Compound, Space group, System, Functional, Remark, ²⁹Si a_iso [MHz], A_dip(²⁹Si) (A∥ = A_iso + 2A_dip) [MHz]
diamond cubic Si, Fd-3m, "vacancy of Si, charge +1, spin 1/2, about D2d symmetry, nucleus: Si with 4 Si at 2.35 to 2.41 Å, 3.95 Å from the atom with the most spin, mean of 4 alike", HSE, the ground state is unsure; may not be the lowest state of this charge; not fully relaxed; not the lowest state that a search found; the isotropic part lacks core polarization, -4.65, -0.79
4H-SiC, P63mc, "P on Si's site next to interstitial N, 4H polytype, charge +1, spin 1/2, on the quasi-cubic site of Si, about C1 symmetry, nucleus: Si with 1 N at 1.72 Å and 3 C at 1.84 to 1.91 Å, 2.53 Å from the atom with the most spin, mean of 2 alike", r2SCAN on HSE06 geometries, the isotropic part lacks core polarization, -75.3, -5.00
low quartz (SiO2), -, "C_Si-V_O pair, charge +1, spin 1/2, about C1 symmetry, nucleus: Si with 3 O at 1.62 Å, with the most spin", PBEsol on HSE06 geometries, this charge is never the stable one; the isotropic part lacks core polarization, -1060, -52.4
β-Si3N4, P63/m, "Si on N's site, charge +2, spin 1/2, on the N site with 3 Si at a mean 1.73 Å, about C1 symmetry, nucleus: Si with 4 N at 1.71 to 1.87 Å, 2.91 Å from the atom with the most spin", r2SCAN on HSE06 geometries, the isotropic part lacks core polarization, -11.2, -1.01
Si2N2O, "Cmc21, orthorhombic", "Fe_Si defect, charge +1, spin 3/2, about C1 symmetry, nucleus: Si with 1 O at 1.61 Å and 3 N at 1.71 to 1.75 Å, 3.04 Å from the atom with the most spin", HSE, the ground state is unsure; the isotropic part lacks core polarization, -7.95, -0.91
HfSiO4, I41/amd, "vacancy of Si, charge 0, spin 1, about C1 symmetry, nucleus: Si with 4 O at 1.62 to 1.64 Å, 3.08 Å from the atom with the most spin", DD-PBE0 on HSE06 geometries, "a lower, rearranged state exists; the state is in doubt; the isotropic part lacks core polarization", 0.39, -0.41